Computed values

When Al(C2H5)Cl2 adsorbed on Al-terminated Ni2Al3(10-11) is calculated with RPBE//rev-vdW-DF2 (remark: the same calculation in rev-vdW-DF2 missed its lab check on binding energies), the harmonic free energy of adsorption at 10 Pa (200 °C) is -0.23 eV, the harmonic free energy of adsorption at 10 Pa (300 °C) is 0.04 eV and the harmonic free energy of adsorption at 10 Pa (400 °C) is 0.31 eV.